DFT results

compound & symmetry & system & theory & remark & relative energy vs. the R-3m ordering with 0% heteroatomic pairs [meV per atom] \\
\hline
YSc2In2N5 & R3m, #160 & R3m order with 12% unlike pairs & PW91 & doubtful: it includes the strain energy of another functional's geometry & 4.292 \\